Simulation summary

crystal, space group, theory, E_form [eV per atom]
Au2Ag2Ga, C2/c, PBEsol, -0.10
AgCu2Al4, R-3m, HSE06, -0.04
TiCoCuAl, "F-43m, cubic", PBEsol, -0.43
MgLi2SiTe4, I-42m, PBEsol, -0.58